Compound, Space group, Functional, N_4d(EF) of Sr in states/(eV·Sr atom), N_3d(EF) of Ca in states/(eV·Ca atom), N_5d(EF) of Pt in states/(eV·Pt atom), N_4s(EF) of Ga in states/(eV·Ga atom), N_4p(EF) of Ga in states/(eV·Ga atom)
trigonal ordered Sr0.5Ca0.5PtGa, "P-3m1, trigonal", r2SCAN, 0.41, 0.34, 0.23, 0.055, 0.79